wurtzite GaN (P63mc), In on Ga's site next to a vacancy of Ga, charge -1, spin 1, about Cs symmetry, nucleus: Ga with 4 N at 1.92 to 1.95 Å, 1.92 Å from the atom with the most spin, mean of 2 alike; DD-PBE0 on HSE06 geometries (remark: the isotropic part lacks core polarization); isotropic ⁶⁹Ga hyperfine coupling a: -48.6 MHz; axial ⁶⁹Ga hyperfine coupling b (A∥ = a + 2b): 0.45 MHz